First-principles data

* a-SiO2 with 4.1 surface OH sites per nm², band of the bend of OH bonded to Si (the higher in wavenumber of 2 such; one mode per cell) at the reacting site after the step O-H* + SiMe3(OMe) → O-SiMe2(OMe)* + CH4, supercell cross-section 1.5 nm²: rev-vdW-DF2 (remark: such values missed their lab check in r2SCAN+rVV10; one small patch, and a learned potential made the glass; the product may have lower forms) vibrational frequency in the harmonic approximation 1210 cm⁻¹